{"compound": "3C-SiC", "space_group": "F-43m", "system": "Fe_Si, 3C polytype, charge +1, spin 1/2, about D2d symmetry, nucleus: Si with 4 C at 1.88 to 1.89 Å, 5.34 Å from the atom with the most spin, mean of 4 alike", "method": "HSE", "remark": "the ground state is unsure; may be spin-contaminated; the isotropic part lacks core polarization", "eigenvalue of A(²⁹Si) closest to zero [MHz]": -1.48, "middle principal silicon-29 HFC value by magnitude [MHz]": -1.50, "²⁹Si A-tensor eigenvalue of greatest magnitude [MHz]": -1.80}